Calculated properties

| Compound | Space group | Case | Method | Remark | Principal ¹⁹F hyperfine value (smallest in size) [MHz] | Principal ¹⁹F hyperfine value (middle in size) [MHz] | Principal ¹⁹F hyperfine value (largest in size) [MHz] | Core-polarization part of the isotropic ¹⁹F hyperfine coupling [MHz] |
|---|---|---|---|---|---|---|---|---|
| InGaZnO4 | P2/m | W on In's site next to interstitial F, Ga and Zn ordered in rows, charge +1, spin 1/2, on the In site with 6 O at a mean 2.19 Å, about Cs symmetry, nucleus: F with 2 In at 2.19 Å, 3 O at 2.21 to 2.46 Å and 1 Ga at 2.33 Å, part of the defect, 3.52 Å from the atom with the most spin | HSE06 | sensitive to the k-mesh; rough, as it's sensitive to the k-mesh; in a test radical the isotropic part was over 25% off the all-electron value | -1.13 | -3.93 | -10.4 | 2.76 |
| rutile TiO2 | P42/mnm | Al on Ti's site next to F on O's site, charge -1, spin 1/2, about C1 symmetry, nucleus: F with 1 Al at 1.91 Å and 2 Ti at 2.18 to 2.20 Å, part of the defect, 4.44 Å from the atom with the most spin | HSE06 | in a test radical the isotropic part was over 25% off the all-electron value | 0.20 | -1.09 | -1.17 | 0.17 |
| ZrSiO₄ (zirconium(IV) silicate) | I4₁/amd, no. 141 | F_O-La_Zr, charge +1, spin 1/2, about C1 symmetry, nucleus: F with 1 Si at 1.65 Å, 1 La at 2.41 Å and 1 Zr at 2.48 Å, part of the defect, 5.44 Å from the atom with the most spin | HSE06 | the defect's images may have set the spin's place; in a test radical the isotropic part was over 25% off the all-electron value | -0.45 | -0.59 | 0.73 | 0.01 |